According to r2SCAN+rVV10, CO2 on the 0.25 ML hcp-O (2×2) precovered Ru(0001) surface (coverage 0.99 per nm², intact) (remark: not checked against measurements) has an E_slab+ads − E_slab − E_ads,free of -0.47 eV.
According to r2SCAN, silicon (Fd-3m, no. 227) (in tension along [210], other stresses relaxed) has an E_strain at tensile strain ε = 1% of 1.0 meV per atom, an E_strain at tensile strain ε = 2.5% of 6.1 meV per atom, an E_strain at tensile strain ε = 5% of 23.9 meV per atom, an E_strain at tensile strain ε = 7.5% of 52.5 meV per atom, an E_strain at tensile strain ε = 10% of 90.7 meV per atom and an E_strain at tensile strain ε = 12.5% of 136.9 meV per atom.
According to ωB97M-V//r2SCAN+rVV10, the reaction O-H* + Hf(MeCp)2Me2 → O-Hf(MeCp)2Me* + CH4 (Hf(MeCp)2Me2 = dimethylbis(methylcyclopentadienyl)hafnium) on amorphous Ta2O5 with 4.7 OH per nm² (1.27 nm² cell) (remark: not checked against measurements; one patch of a glass that a learned potential made; the slab has a lower form) has a ΔE, separated reactants → adsorbed products of -3.32 eV, an overall energy change of reaction from isolated reactants to isolated products of -3.04 eV and an energy of desorption of the volatile product of 0.27 eV.
According to HSE06 on r2SCAN geometries, an O atom (bonded to 3 In and 1 Zn; 3.68 Å from the defect) at an O vacancy holding two H (charge +2; as one H on metal and a hydroxyl; the missing O was bonded to 3 In and 1 Ga; nearest metals Ga at 1.8 Å, In at 2.3 Å, In at 2.3 Å, In at 2.3 Å and In at 3.5 Å) in amorphous indium gallium zinc oxide with an atomic ratio of In:Ga:Zn = 5:1:3 (remark: such values missed their lab check; a learned potential made the glass) has a C_Q (e²qQ/h) of ¹⁷O of 3.62 MHz.
At the RPBE + dilute-defect thermodynamics level, the Al vacancy in Al3Ni (Pnma, no. 62) (site of multiplicity 4 and symmetry .m.) (remark: the same calculation in r2SCAN missed its lab check on diffusion in compounds) shows an effective formation energy at 300 °C in the stoichiometric crystal of 1.35 eV, an apparent activation energy of defect formation at 300 °C for a 0.2 at.% Al excess of 1.68 eV and an apparent activation energy of defect formation at 300 °C for a 0.2 at.% Ni excess of 1.11 eV.
According to rev-vdW-DF2//r2SCAN+rVV10, the removal of one surface atom as S2F(g) on monolayer MoS2, after adsorbing 5.7 F per nm² (1.40 nm² cell) (remark: not checked against measurements; a rebuilt layer, which a real surface needn't reach; an upper bound; its electronic state is in doubt) has a minimum removal energy over the sites sampled, any ligands coming from the surface of 0.11 eV.
According to transition-state theory on ωB97M-V//r2SCAN+rVV10, tetrakis(dimethylamido)hafnium adsorbed on a full inhibitor layer of butanethiol (bound by BuSH → C4H9S* + H*; 0.7 per nm²) on dried amorphous SiO2, with strained, exposed Si and 1.4 free OH per nm² (1.45 nm² cell, gas at 10 Pa) (remark: not checked against measurements; one patch of a glass that a learned potential made; the slab has a lower form; with estimated vibrations) has a log10 θeq of the intact molecule at 250 °C, neglecting reactions of -0.3.
At the a collision-limit estimate on r2SCAN-D4//PBE0-D3(BJ) level, the gas-phase reaction RuF5 → RuF4 + F (remark: not checked against measurements) shows a log10 of the upper limit to the high-pressure-limit rate constant (s⁻¹) at 200 °C of -15.4, a log10 of the upper limit to the high-pressure-limit rate constant (s⁻¹) at 300 °C of -9.7 and a log10 of the upper limit to the high-pressure-limit rate constant (s⁻¹) at 400 °C of -5.8.
At the LAK on r2SCAN geometries level, a Zn atom (bonded to 4 O; 2.46 Å from the defect) at interstitial H (charge -1; as H on metal; nearest metals Ga at 1.6 Å, Zn at 2.3 Å, Zn at 2.5 Å, In at 3.1 Å and Ga at 3.1 Å) in amorphous InGaZnO4 generated with a cooling rate of 270 K/ps (remark: such values missed their lab check; a learned potential made the glass; usually not the lowest form at this charge) shows a ⁶⁷Zn quadrupolar coupling constant C_Q of -26.3 MHz.
According to PBEsol ΔSCF on r2SCAN+rVV10 geometries, a C atom (bonded to 3 H and C) of intact adsorbed acetic acid on bare InP(110) (coverage 0.68 per nm²) (remark: not checked against measurements) has a ΔBE(C 1s) vs. C bonded to 3 H and C in AcOH(g) of -0.88 eV.
According to PBE0-D3(BJ)/SMD//B3LYP-D4, the aqueous oxidation of the Si-H bond of SiH(GeH3)2-H (a cluster model of SiGe) by peracetic acid (3 further explicit waters, etchant at 1 mol/L, one-step oxidation) (remark: this method missed its lab check) has a ΔG(separated reactants → reactant complex) at 25 °C of 21.8 kJ mol⁻¹, a G(TS) − G(separated reactants) at 25 °C for the step that forms Si–O and H–O, breaks Si–H and O–O and transfers 2 H of 112.5 kJ mol⁻¹ and a relative Gibbs energy of the post-reaction complex (25 °C, separated reactants as zero) of -385.6 kJ mol⁻¹.
According to optB88-vdW//rev-vdW-DF2, AlH(CH3)2I* + TaI4* -> Ta(CH3)I4* + AlH(CH3)I* on Al-terminated Al3Ta (110) (remark: this method puts whole depositions too far uphill) has an energy of reaction with all species adsorbed separately of 0.73 eV.
According to PBE0-D3(BJ)//ωB97X-D3(BJ), the gas-phase dissociative ionization e⁻ + AlMe(OMe)2 → Al(OMe)2⁺ + CH3 + 2 e⁻ (remark: not checked against measurements) has a thermochemical threshold at 0 K of 10.41 eV.
According to optB88-vdW//r2SCAN+rVV10, MoCl5 adsorbed on a full inhibitor layer of 1-hexene (bound by BuCHCH2 → C6H11* + ½ H2; 3.4 per nm²) on W(110) (clean surface) (1.48 nm² cell) (remark: not checked against measurements; it binds more strongly between the inhibitors; the adsorbed precursor is ionized, so this holds only at about one per cell) has a ΔE_ads for the molecularly adsorbed state (negative = stable) of -2.13 eV.
At the r2SCAN + a wind-force scattering model level, the vacancy-mediated jump of one Mn solute atom into an adjacent vacant Au site in gold (Fm-3m, no. 225) (2.92 Å jump with fractional vector 0, 0.5, 0.5) (remark: this method missed its lab check; the calculated sign isn't robust) shows an electromigration wind-force coefficient K, Z*_wind × ρ, with j parallel to the jump vector (negative = force in the direction of electron flow) of -17 μΩ·cm.
At the ωB97M(2)//PBE0-D3(BJ) level, the gas-phase reaction Ir(EtCp)(CO)2 → Ir(EtCp)(CO) + CO (remark: not checked against measurements; a ground state's spin is unsure) shows a bond dissociation enthalpy, ΔH_298 of 294.6 kJ mol⁻¹.
At the r2SCAN-D4//PBE0-D3(BJ) level, the gas-phase reaction Se(OiPr)2 → SeH(OiPr) + Me2CO (remark: not checked against measurements) shows a ΔH^‡(298 K), single step of 201.4 kJ mol⁻¹.
According to r2SCAN, Hf0.5Zr0.5O2 (polar orthorhombic, Pca2_1) co-doped with Al on 6.25% and Ce on 3.12% of cation sites, with charge-compensating vacancies on 1.56% of the O sublattice (stress-free, one quasi-random Zr15Hf14Al2CeO63 cell, single domain, axis 1 the long one and 3 along the polarization as counted from fluorite) (remark: not checked against measurements) has a d33 of -2.5 pm/V, a d31 of -3.7 pm/V, a d32 of -2.1 pm/V, a d15 of -3.9 pm/V, a d24 of 8.9 pm/V and a clamped-film piezoelectric coefficient d33,f along c of -4.14 pm/V.
At the rev-vdW-DF2 level, CH3C(O)CHCCHCH_ads on iridium (111) shows a net Bader charge of the adsorbate of -0.59 e, a work-function difference between the surface with and without the adsorbate, one adsorbate per 1.03 nm² of -1.43 eV and a maximum harmonic vibrational wavenumber of the adsorbate of 3062 cm^-1.
At the transition-state theory on HSE06-D3(BJ)//r2SCAN+rVV10 level, the reaction Ge-H* + SiMe3(NMe2) → Ge-SiMe3* + HNMe2 (SiMe3(NMe2) = (dimethylamino)trimethylsilane) on Ge(100)-(2×1):H with one H per dimer atom (1.28 nm² cell, gas at 10 Pa) (remark: not checked against measurements) shows a decadic logarithm of the rate constant for release of the gaseous product from the surface in s⁻¹ at 250 °C of 13.0.
At the scalar-relativistic PBE0 level, a two-atom system of uncharged V and Zr in free space (lowest electronic state found, relative to the separate atoms) (remark: not checked against measurements) shows a two-body interaction energy at 0.25 Å separation of 9555.8 eV, a two-body interaction energy at 0.3 Å separation of 6340.8 eV, a two-body interaction energy at 0.35 Å separation of 4275.4 eV, a two-body interaction energy at 0.4 Å separation of 2947.3 eV, a two-body interaction energy at 0.45 Å separation of 2112.3 eV and a two-body interaction energy at 0.5 Å separation of 1552.9 eV.
At the RPBE//rev-vdW-DF2 level, the reaction Al(CH3)2(Cp)* → Al(CH3)(Cp)* + CH3* on Al/Ir-terminated IrAl(110) (remark: this method puts whole depositions too far uphill) shows an energy of reaction with all species adsorbed separately of -0.41 eV.
According to LAK on r2SCAN geometries, an O atom (bonded to 1 In and 2 Ga; 3.78 Å from the defect) at interstitial H (charge -1; as H on metal; nearest metals In at 2.0 Å, Ga at 2.1 Å, In at 2.2 Å, Ga at 2.6 Å and Ga at 3.0 Å) in amorphous indium gallium zinc oxide with an atomic ratio of In:Ga:Zn = 2:2:1 (remark: such values missed their lab check; a learned potential made the glass; usually not the lowest form at this charge) has a C_Q (e²qQ/h) of ¹⁷O of 4.23 MHz.
According to transition-state theory on rev-vdW-DF2//r2SCAN+rVV10, methoxo(methyl)bis(methylcyclopentadienyl)hafnium adsorbed on a full inhibitor layer of acetylacetone (enol) (bound by Hacac → C5H7O2* + ½ H2; 2.7 per nm²), less one molecule per cell, on bare Cu(111) (1.48 nm² cell, gas at 10 Pa) (remark: not checked against measurements; with estimated vibrations) has a log10 θeq of the intact molecule at 250 °C, neglecting reactions of -6.4.
According to r2SCAN, H at a vacancy trap on the Nb sublattice of niobium carbide (Fm-3m, no. 225) (H next to 1 C) (remark: not checked against measurements) has an Eb of interstitial H to the vacancy (no ZPE, Eb > 0 for attraction) of 1.85 eV and a ZPE-corrected binding energy of interstitial hydrogen to the vacancy (positive for attraction) of 1.89 eV.
At the B2GP-PLYP-D3(BJ)//ωB97X-D3(BJ) level, the gas-phase dissociative ionization e⁻ + SnF2(OH) → SnF2⁺ + OH + 2 e⁻ (remark: not checked against measurements) shows a thermochemical threshold at 0 K of 12.64 eV.
At the rev-vdW-DF2 level, cyclo[CH(SiI2)CHCHCHCH]_ads → Cp_ads + SiI2_ads on IrSi(011) (Si termination, b < a < c) shows a stretched Si-C bond length in the TS geometry (bond breaking) of 2.21 angstrom, an absolute value of the transition-state imaginary frequency, frozen slab of 151 cm^-1, a net charge on the adsorbate at the saddle point (Bader partitioning) of -0.60 e and a zero-point energy correction to the forward activation energy of -0.06 eV.
At the optB88-vdW//rev-vdW-DF2 level, the reaction CH3CH2C* → CH3CHC* + H* on Ru/Si-terminated CsCl-type RuSi(110) (remark: not checked against measurements) shows an energy of reaction with all species adsorbed separately of 0.04 eV.
According to LAK on r2SCAN geometries, a Ga atom (bonded to 4 O; 2.61 Å from the defect) at an O vacancy holding one H (charge -1; as H on metal; the missing O was bonded to 2 Ga and 1 Zn; nearest metals Ga at 1.7 Å, Ga at 1.9 Å, Zn at 2.4 Å, Ga at 2.6 Å and Ga at 3.7 Å) in amorphous indium gallium zinc oxide with an atomic ratio of In:Ga:Zn = 2:1:1 (remark: such values missed their lab check; a learned potential made the glass; the structure isn't a minimum in HSE06; metals trap two of the electrons, and in HSE06 such forms are almost never as stable as charge +1) has a C_Q (e²qQ/h) of ⁷¹Ga of -16.8 MHz.
At the B2GP-PLYP-D3(BJ)//ωB97X-D3(BJ) level, ion-pair production in the gas phase (e + MoOF3 → MoOF2⁺ + F⁻ + e) (remark: not checked against measurements) shows a thermochemical threshold at 0 K of 10.73 eV.
According to B3LYP-D4/C-PCM, the aqueous cleavage of the Si-O bond of Si(OH)2(O⁻)-OSiH3 (a cluster model of SiO2 in an alkali) by HF (3 further explicit waters, etchant at 1 mol/L, associative path) (remark: this method missed its lab check) has a Gibbs energy change at 25 °C on going from the structure at the foot of the ωB97M-V barrier to the one at its top of 67.2 kJ mol⁻¹.
According to r2SCAN+rVV10, F adsorbed on clean GaN(10-10), coverage 6.1 nm⁻² (0.99 nm² cell) (remark: a rebuilt layer, which a real surface needn't reach) has a mean Bader charge of added F bonded to 2 Ga of -0.77 e and a mean F-Ga bond distance for added F coordinated to 2 Ga of 1.970 angstrom.